Simulation summary

[HSE06 hybrid DFT] CdCaS₂ (R3̄m): computed electronic band gap = 3.46 eV
[r2SCAN0] YCsO₂ (P6₃/mmc): computed electronic band gap = 5.28 eV
[HSE06 hybrid DFT] Ge5Sb2Te8 (P-3m1): computed electronic band gap = 0.52 eV
[r2SCAN meta-GGA] Bi₄Hf₃CsSb (P3m1): computed electronic band gap = 0.00 eV
[HSE06 hybrid DFT] Sn₅Au₃P₆ (I4̄3m): computed electronic band gap = 0.87 eV
[r2SCAN+rVV10] Al₉Be₃C₃N₇ (R3m): computed electronic band gap = 1.41 eV
[HSE06+D3] Mo₃WSe₈ (P6₃/mmc): computed electronic band gap = 1.15 eV
[TASK] karrooite (MgTi2O5) (Cmcm): computed electronic band gap = 3.37 eV; vs experiment: band gap 3.4 eV (pseudobrookite)